| crystal | space group | case | theory | remark | me* [m_0] | expt. |
|---|---|---|---|---|---|---|
| HgMg₅S₄Te₂ | P3m1 | - | MS0 | - | 0.24 | - |
| gamma-germanium nitride | - | -0.8% biaxial strain in the (110) plane | r²SCAN | - | 0.35 | - |
| K₂CaSe₂ | P3̄m1 | +1.6% biaxial strain in the (10-10) plane | HSE | - | 0.27 | - |
| tetragonal zircon bismuth vanadate | I4₁/amd | +0.8% biaxial strain in the (100) plane | GGA-PBEsol | - | 1.22 | - |
| B₆NP₅ | Pmm2 | -3% biaxial strain in the (001) plane | TASK | doubtful | 0.40 | - |
| BiSr₂I | Imma | - | WC | - | 0.10 | - |
| Al₅InSb₆ | Pm | - | mBJ | doubtful: the result may have an error that comes from the set-up or the analysis | 0.19 | - |
| stibnite Sb2S3 | Pnma | +0.75% shear strain between [001] and [010] | LDA | - | 0.40 | - |
| Ta₂Sc₃Y₃O₁₄ | C2 | - | r²SCAN | - | 1.31 | - |
| Tl₂SeCl₄Br₂ | I4/mmm | +3% biaxial strain in the (001) plane, other dimensions held | TM | - | 0.59 | - |
| CdNa₂Br₄ | Cmmm | -2.25% uniaxial strain along [001] | rSCAN | - | 0.38 | - |
| Ba2SiO4 | P21/m | - | LDA | - | 0.45 | - |
| CaSF | C2/m | - | HSEsol+SOC | - | 0.78 | - |
| Ba2Sc2O5 | P4/mmm | at 3 GPa | GGA-PBEsol | - | 0.69 | - |
| cubic potassium tantalate | - | -1% biaxial strain in the (110) plane | LMBJ | - | 0.53 | unstrained KTaO3 (perovskite, Pm-3m): electron mass 0.8 m_e (density-of-states, Seebeck coefficient) |
| InBPSb | P3m1 | - | r²SCAN | - | 0.26 | - |
| SnHgNa₂SSe₃ | Cm | - | GGA-PBEsol | - | 0.13 | - |
| C₁₈H₄F₄N₄S₄ | P1̄ | at 3 GPa | rVV10 | - | 1.44 | - |
| calcium magnesium oxide | Pmmn | - | r²SCAN+SOC | doubtful | 0.93 | - |
| HSbS₂ | C2/m | - | SCAN | - | 0.41 | - |
| monoclinic bismuth oxide | - | - | GGA-PBEsol | - | 0.96 | - |
| C₇H₇ClO₄ | P1̄ | - | r²SCAN+D3(BJ) | doubtful | 6.59 | - |
| C₄H₈N₂O₂Se | P1̄ | -1% biaxial strain in the (010) plane | HSE06+D3 | doubtful: the cell may not be fully relaxed | 3.42 | - |
| Li₄Rb₃KTe₄ | I4mm | - | LDA | - | 0.23 | - |
| MgSrBa₂S₄ | P2/m | - | GGA-PBEsol | - | 0.44 | - |
| Al₃Ga₅Te₃Se₅ | P3m1 | at 0.5 GPa | rev-vdW-DF2 | doubtful | 0.12 | - |
| Bi2WO6 | C2/m | -3% uniaxial strain along [010] | GGA-PBEsol | - | 1.07 | - |
| C₆H₄N₂O | P2₁/c | at 2 GPa | HSE06+D3 | doubtful: the result may have an error that comes from the set-up or the analysis | 7.15 | - |
| CdSiN₂ | I4̄2d | -1.2% biaxial strain in the (001) plane | HLE17 | - | 0.32 | - |
| Ge6SSeTe4 | P-3m1 | - | LDA | doubtful | 0.09 | - |
| La₂GdO₄Cl | P4/mmm | - | HSE12s | - | 0.60 | - |
| LiTaS3 | Pnma | - | AM05 | - | 0.72 | - |